First-principles data

| Crystal | Space group | System | Method | Theoretical band gap [eV] |
|---|---|---|---|---|
| CdZn2S2Se | P3m1 | (11-20) surface, 5.9 Å film | DFT-PBEsol | 2.0 |